First-principles data

| crystal | space group | theory | result |
|---|---|---|---|
| Li2USnSe4 | P2/m | DFT-r2SCAN | average Li Bader charge 0.91 e; average U Bader charge 1.95 e; average Sn Bader charge 0.97 e; average Se Bader charge -1.19 e |
| monoclinic C7H7Cl2N | P2_1/c, No. 14 | r²SCAN+rVV10 | average C Bader charge 0.18 e; average H Bader charge 0.09 e; average N Bader charge -1.29 e; average Cl Bader charge -0.30 e |
| hexagonal scandium chromium phosphide ScCr6P4 | P-6m2, No. 187 | DFT-r2SCAN | average Sc Bader charge 1.63 e; average Cr Bader charge 0.74 e; average P Bader charge -1.51 e |
| orthorhombic Sc6CuAg5 intermetallic | Immm, No. 71 | DFT-r2SCAN | average Sc Bader charge 1.54 e; average Cu Bader charge -1.53 e; average Ag Bader charge -1.54 e |
| tetragonal niobium nitride Nb8N | P4_2/mnm, No. 136 | DFT-r2SCAN | average Nb Bader charge 0.22 e; average N Bader charge -1.78 e |
| orthorhombic CaMg2Ni intermetallic | Cmcm, No. 63 | DFT-r2SCAN | average Ca Bader charge 1.28 e; average Mg Bader charge 0.94 e; average Ni Bader charge -3.16 e |
| monoclinic ScOF | P2_1/c, No. 14 | DFT-r2SCAN | average Sc Bader charge 2.14 e; average O Bader charge -1.32 e; average F Bader charge -0.82 e |
| monoclinic K2VCl4F2 | C2/m, No. 12 | r²SCAN+U+rVV10 | average K Bader charge 0.88 e; average V Bader charge 2.14 e; average Cl Bader charge -0.65 e; average F Bader charge -0.65 e |